Q: What does PBEsol on r2SCAN+rVV10 geometries give for BaZrO3 (perovskite, 8 f.u.) with 1 Ga-for-Zr and 1 Nb-for-Zr substitutions (most stable configuration found, fully relaxed, C2/m symmetry, pseudocubic a ≤ b ≤ c) (remark: not checked against measurements; its symmetry isn't settled)?
A: The ⟨Z*aa⟩ of O is -2.92 e, the mean Born effective charge Z*bb of O is -2.92 e and the average c-axis Born charge of oxygen is -2.92 e.

Q: What does PBEsol on r2SCAN+rVV10 geometries give for MgO:Zn (rock salt, 1 Zn_Mg in 16 f.u.) (stress-free Im-3m cell, pseudocubic lattice parameters ordered a ≤ b ≤ c) (remark: not checked against measurements)?
A: The ⟨Z*aa⟩ of O is -1.99 e, the mean Born effective charge Z*bb of O is -1.99 e and the average c-axis Born charge of oxygen is -1.99 e.

Q: What does PBEsol on r2SCAN+rVV10 geometries give for bismuth- and potassium-codoped perovskite CaTiO3, 1 Bi and 1 K for Ca per 8 formula units (lowest-energy configuration found, zero stress, Pmm2, pseudocubic axes a ≤ b ≤ c) (remark: not checked against measurements; functionals give different space groups)?
A: The ⟨Z*aa⟩ of O is -3.09 e, the mean Born effective charge Z*bb of O is -2.99 e and the average c-axis Born charge of oxygen is -2.74 e.